Calculated properties

- Mg2Ru in P-62m: r2SCAN meta-GGA crystal density 4.93 g/cc, cohesion energy 3.18 eV atom⁻¹, density of states at the Fermi level 0.338 per eV per atom
- V₈Ni₈Sr₂Ba₂O₃₁F in P1, No. 1: r²SCAN+U ΔHf -2.30 eV atom⁻¹
- Ga₂Ge₂O₇ in C2/c, No. 15, (001) face: r2SCAN meta-GGA specific surface energy 1.13 J/m2
- BeSi4O9 in C2: HSE06 hybrid DFT HSE06 conduction-band complexity factor 1, minimum eigenvalue of the electron effective mass tensor at the HSE06 level 0.49 mₑ, largest principal electron effective mass (HSE06) 0.53 mₑ, smallest HSE06 direct gap between the first and second conduction bands near the band edge 1.46 eV, assured electron complexity factor (HSE06) 1, assured electron density-of-states effective mass (HSE06) 0.51 mₑ
- Na2CoN in P-3m1: r2SCAN meta-GGA maximum on-site magnetic moment 1.37 μ_B, μ0M 0.00 T, energetic preference for ferromagnetism over the lowest-lying alternative ordering -352 meV per magnetic atom
- Ta₂Sc₄C₅ in P3̄m1, No. 164: r2SCAN meta-GGA (remark: the magnetic order is undecided) maximum on-site magnetic moment 0.24 μ_B, μ0M 0.03 T, unsigned degree of spin polarisation at EF 36 %, energetic preference for ferromagnetism over the lowest-lying alternative ordering 0.0 meV per magnetic atom
- Mn₂GeC in P6₃/mmc, No. 194: r2SCAN meta-GGA bulk modulus 166 GPa
- BiHo₃S₆ in Ia3̄, No. 206: r2SCAN meta-GGA bulk modulus 69 GPa
- Gd16CoSi7O40 in P1: r2SCAN meta-GGA average volume per atom 13.1 Å^3/atom
- MgZnBeTe3 in P31: r²SCAN+rVV10 modulus of rigidity (G) 23 GPa, elastic modulus (E) 60 GPa
- 2H-NiBaO₃: r2SCAN meta-GGA modulus of rigidity (G) 29.4 GPa, elastic modulus (E) 80.3 GPa
- 1T-TiS₂ in P3̄m1, No. 164: r²SCAN+rVV10 computed band-gap energy 0.13 eV; vs experiment: optical gap = 0.7 eV (C6 (CdI2 type), 298 K, near-stoichiometric, slightly Ti-rich)